At the r²SCAN+rVV10 level, the etch step (*Si)3SiCl + Br2(g) → (*Si)2SiBrCl + *SiBr (Br2 breaking the Si-Si back bond) on Si(111) with one Cl on each top Si atom (periodic surface cell, 1.15 nm² in area) (remark: not checked against measurements; a ligand bridges two atoms, which the equation doesn't show; other bonds change too) shows a reaction energy from the separated reactants to the product of 2.75 eV.
At the rev-vdW-DF2 level, the reaction Ta(NH3)Cp2* → Ta(NH3)(Cp)* + (Cp)* on N-terminated ε-TaN(10-11) (remark: this method puts whole depositions too far uphill) shows a reaction energy relative to isolated adsorbed species, without coadsorbate interactions of -0.79 eV.
At the rev-vdW-DF2 level, the reaction Zr(CH₃CH(CH₂)CH₃)Cl₃* → ZrCl₃* + CH₃CH(CH₂)CH₃* on Al-terminated D023-ZrAl₃(110) (remark: this method puts whole depositions too far uphill) shows a reaction energy relative to isolated adsorbed species, without coadsorbate interactions of 0.39 eV.
According to RPBE//rev-vdW-DF2, the reaction Ni(CH3NC(CH3)NCH2)(Me-amd)* → Ni(Me-amd)* + CH3NC(CH3)NCH2* on Ni(111) (Me-amd: N,N'-dimethylacetamidinate) (remark: this method puts whole depositions too far uphill) has a reaction energy relative to isolated adsorbed species, without coadsorbate interactions of -0.65 eV.
At the r²SCAN+rVV10//rev-vdW-DF2 level, the reaction C2H5* → C2H4* + H* on Al-terminated Al3Ta(110) precovered with 4.3 C2H5 per nm² (slab area 1.4 × 10⁻¹⁴ cm² per cell) (remark: not checked against measurements) shows a reaction energy relative to isolated adsorbed species, without coadsorbate interactions of 0.39 eV.
According to RPBE//rev-vdW-DF2, Cl atom transfer from adsorbed AlH₃Cl to the Al-terminated NiAl(100) surface, leaving AlH₃* (remark: this method puts whole depositions too far uphill) has a reaction energy relative to isolated adsorbed species, without coadsorbate interactions of 0.05 eV.
According to RPBE//rev-vdW-DF2, Al(CH₃)₃(ads) → Al(CH₃)₂(ads) + CH₃(ads) on the Al-terminated (100) surface of RuAl at a CH₃ precoverage of 6.5 nm⁻² (slab area 1.07 × 10⁻¹⁴ cm² per cell) (remark: this method puts whole depositions too far uphill; the layer rearranges into a higher form than its reference, and a lower one may exist; an adsorbed state may be short-lived) has a reaction energy relative to isolated adsorbed species, without coadsorbate interactions of 1.45 eV.
At the r²SCAN+rVV10//rev-vdW-DF2 level, the Ir(100) surface reaction CpH_ads → Cp_ads + H_ads (remark: not checked against measurements) shows a reaction energy relative to isolated adsorbed species, without coadsorbate interactions of -0.85 eV.
At the rev-vdW-DF2 level, the reaction cyclo[C(CH3)(SiI2)CHCHCHCH]* → (MeCp)* + SiI2* on Si-terminated ZrSi2(021) (axes c < a < b) (remark: not checked against measurements) shows a reaction energy relative to isolated adsorbed species, without coadsorbate interactions of -0.76 eV.
According to optB88-vdW//rev-vdW-DF2, the reaction Rh(CH2CHCHCH2)(Cp)* → Rh(CH2CHCHCH)(Cp)* + H* on Rh(100) (remark: this method puts whole depositions too far uphill; an adsorbate's ring lies on the surface, and has nearly left its metal) has a reaction energy relative to isolated adsorbed species, without coadsorbate interactions of -0.32 eV.
At the r²SCAN+rVV10 level, the ligand transfer F* + SiBr4 → Br* + SiFBr3, which hands Br to a top Al atom (originally bonded to 5 F) on α-AlF3(01-12) at its fivefold site (1.92 nm² cell) (remark: not checked against measurements; the ligand ends on another atom) shows an energy of the separated products relative to the most strongly bound state found of 1.08 eV.
According to optB88-vdW//rev-vdW-DF2, the reaction CH3NCH* → CH3N* + CH* on Al-terminated Ni2Al3(10-11) (remark: not checked against measurements) has a reaction energy relative to isolated adsorbed species, without coadsorbate interactions of -1.15 eV.
According to rev-vdW-DF2, the reaction Mo(CO)₆* → Mo(CO)₅* + CO* on Mo/Si-terminated tetragonal MoSi₂(110) (remark: this method puts whole depositions too far uphill; a pose with a barely broken bond is lower) has a reaction energy relative to isolated adsorbed species, without coadsorbate interactions of -2.52 eV.
At the optB88-vdW//rev-vdW-DF2 level, the reaction Al(CH3CH(CH2)CH3)3I* → Al(CH3CH(CH2)CH3)2I* + CH3CH(CH2)CH3* on Al/Cu-terminated θ-CuAl2(101) (remark: this method puts whole depositions too far uphill) shows a reaction energy relative to isolated adsorbed species, without coadsorbate interactions of -0.48 eV.
At the RPBE//rev-vdW-DF2 level, the reaction acac* + H2O2* → Hacac* + OOH* on Cu(111) (Hacac: acetylacetone (enol), acac: acetylacetonate) (remark: not checked against measurements) shows a reaction energy relative to isolated adsorbed species, without coadsorbate interactions of -0.18 eV.
At the optB88-vdW//rev-vdW-DF2 level, the elementary step CH₃CH₂OH* → CH₃CHOH* + H* on Ru(0001) precovered with 1.9 cyclopentadienyl groups per nm² (slab area 1.59 × 10⁻¹⁴ cm² per cell) (remark: not checked against measurements) shows a reaction energy relative to isolated adsorbed species, without coadsorbate interactions of -0.03 eV.
At the r²SCAN+rVV10//rev-vdW-DF2 level, the reaction (EtCp)* → CH3CH2CCHCHCHCH* on Co/Si-terminated CoSi2(110) (remark: not checked against measurements) shows a reaction energy relative to isolated adsorbed species, without coadsorbate interactions of -0.14 eV.
According to r²SCAN+rVV10//rev-vdW-DF2, the reaction Hf(MeCp)2* + H* → Hf(MeCp)* + MeCpH* on Hf/N-terminated HfN(100) (MeCpH: 1-methylcyclopentadiene) (remark: this method puts whole depositions too far uphill) has a reaction energy relative to isolated adsorbed species, without coadsorbate interactions of 0.77 eV.
According to rev-vdW-DF2 on r²SCAN+rVV10 geometries, the reaction Y-O + NH3 → Y-NH2 + H-O of one molecule with one Y-O bond in amorphous phase of Y₂O₃ (one typical site: 2.21 Å bond, attacked Y with 6 O neighbors, leaving O with 4 Y neighbors, angles to the bond 94°, 106° and 132°) (remark: the same calculation in r2SCAN+rVV10 missed its lab check on reaction energies; a learned potential made the glass; other bonds change too; the search is unsure in glasses with a metal; the attacked bond doesn't fully break; includes a lasting rearrangement of the glass) has an E(product) − E(empty glass) − E(free molecule) of 1.55 eV.
At the rev-vdW-DF2 level, the reaction AlH2(N(CH3)3)* → AlH(N(CH3)3)* + H* on Al/Cu-terminated η2-CuAl(001) (axes b < c < a) (remark: this method puts whole depositions too far uphill) shows a reaction energy relative to isolated adsorbed species, without coadsorbate interactions of 0.20 eV.
At the HSE06-D3(BJ)//r²SCAN+rVV10 with a ωB97M-V cluster correction level, the reaction SnH3* + H* → SnH2* + H2(g) (elimination from an adsorbed fragment; the group's H leaves with the other site's H) at the two atoms of one dimer (Ge-SnH3 and Ge-H) on hydrogen-passivated (2×1) reconstruction of the germanium (001) surface, outside the reaction site (slab model with a 2.56 nm² lateral cell) (remark: not checked against measurements; the path's product lies well above the lowest) shows a net reaction energy to the desorbed, separated products of 1.73 eV, a reaction energy ΔE before by-product desorption, products adsorbed of 1.60 eV and an E_des of the gaseous product of 0.13 eV.
At the ωB97M-V//r²SCAN+rVV10 level, the reaction O-H* + O-Ni(acac)* → (O)2Ni* + Hacac (later ligand exchange; following O-H* + Ni(acac)2 → O-Ni(acac)* + Hacac; the grafted Ni is bonded to one O, one OH and one Si of the surface) on a-SiO₂ with 4.1 OH/nm² (slab model with a 1.45 nm² lateral cell) (remark: not checked against measurements; a second program differs on some of this step's energies; a structure isn't fully relaxed; its electronic state is in doubt; one patch of a glass that a learned potential made) shows a net reaction energy to the desorbed, separated products of 2.77 eV and an E_des of the gaseous product of 1.90 eV.
According to optB88-vdW//rev-vdW-DF2, the reaction N2H4* → 2 NH2* on Mo(321) precovered with 1.2 PhEt per nm² (1.67 nm² cell, PhEt: ethylbenzene) (remark: not checked against measurements) has a reaction energy relative to isolated adsorbed species, without coadsorbate interactions of -3.57 eV.
At the rev-vdW-DF2//r²SCAN+rVV10 level, the reaction TiCl4 → TiCl3* + Cl* (dissociative adsorption) on bare AlN(101̄0) facet (slab model with a 0.93 nm² lateral cell) (remark: not checked against measurements; other bonds change too) shows a reaction energy relative to the separated reactants of -3.73 eV.
According to rev-vdW-DF2 on r²SCAN+rVV10 geometries, the reaction B-N + H2S → B-SH + H-N of one molecule with one B-N bond in amorphous sp²-BN (one bond chosen for a low-lying TS, d(B–N) = 1.41 Å, ∠B–N–B = 112° and 123° from this bond, 3 N on the attacked B, 3 B on the leaving N) (remark: the same calculation in r2SCAN+rVV10 missed its lab check on reaction energies; the glass is a bond-switching model; other bonds change too; the attacked bond doesn't fully break) has an E(product) − E(empty glass) − E(free molecule) of -0.23 eV.
At the r²SCAN+rVV10//rev-vdW-DF2 level, dissociation of adsorbed AlCl into adsorbed Al and Cl on Al/Rh-terminated RhAl(110) precovered with 8.9 O per nm² (slab area 1.01 × 10⁻¹⁴ cm² per cell) (remark: this method puts whole depositions too far uphill; the surface itself rearranges; the layer rearranges into a higher form than its reference, and a lower one may exist; may include a further rebuilding of the surface) shows a reaction energy relative to isolated adsorbed species, without coadsorbate interactions of 0.37 eV.
According to PBE0-D3(BJ) on r²SCAN+rVV10 geometries, the reaction Si-O + CH3OH → Si-OCH3 + H-O of one molecule with one Si-O bond in OSG (SiCOH) with one methyl group per three Si atoms (modeled as Si₃₀C₁₀O₅₅H₃₀) (at a typical Si–O–Si linkage of 147°, breaking bond 1.6 Å, target Si bonded to 4 O, leaving O to 2 Si) (remark: the same calculation in r2SCAN+rVV10 missed its lab check on reaction energies; the glass is a bond-switching model) has an E(product) − E(empty glass) − E(free molecule) of 0.30 eV.
At the optB88-vdW//rev-vdW-DF2 level, C₂H₆_ad → 2 CH₃_ad on W(110) (remark: not checked against measurements) shows a reaction energy relative to isolated adsorbed species, without coadsorbate interactions of -0.75 eV.
At the PBE0-D3(BJ) on r²SCAN+rVV10 geometries level, the reaction Ge-Se + H2O → Ge-OH + H-Se of one molecule with one Ge-Se bond in amorphous phase of GeSe₂ (attack on the Ge of an GeSe4 unit at one 2.34 Å bond chosen for a low saddle point, leaving Se shared by 2 Ge with a bridging angle of 103°) (remark: the same calculation in r2SCAN+rVV10 missed its lab check on reaction energies; a learned potential made the glass) shows an E(product) − E(empty glass) − E(free molecule) of 0.26 eV.
At the RPBE//r²SCAN+rVV10 level, the reaction O-SiH2Cl* + H2O → O-SiH2(OH)* + HCl (co-reactant's ligand exchange; following O-H* + SiH2Cl2 → O-SiH2Cl* + HCl; the grafted Si is bonded to one O of the surface) on amorphous InGaZnO4 with 6.9 OH per nm² (1.16 nm² cell) (remark: not checked against measurements; one patch of a glass that a learned potential made; other bonds change too) shows a reaction energy from separated reactants to separated products of -0.07 eV, an energy of reaction from isolated reactants to adsorbed products, before any product desorbs of 0.76 eV and an E_des of the gaseous product of -0.83 eV.
At the r²SCAN+rVV10//rev-vdW-DF2 level, the surface reaction SiH₃Cl* ⟶ SiH₂Cl* + H* over Si-terminated MnP-type RhSi (011) (b < a < c) bearing 12.6 Si per nm² of precoverage (slab area 1.58 × 10⁻¹⁴ cm² per cell) (remark: not checked against measurements; the search may have missed a lower arrangement of the layer) shows a reaction energy relative to isolated adsorbed species, without coadsorbate interactions of -0.95 eV.
At the RPBE//rev-vdW-DF2 level, the decomposition of AlH(CH₃)₂* to AlH(CH₃)* + CH₃* on the (110) face of CoAl terminated by both aluminum and cobalt and carrying 14.3 Al adatoms per square nanometer (slab area 0.91 × 10⁻¹⁴ cm² per cell) (remark: this method puts whole depositions too far uphill; it may split as it lands) shows a reaction energy relative to isolated adsorbed species, without coadsorbate interactions of -0.56 eV.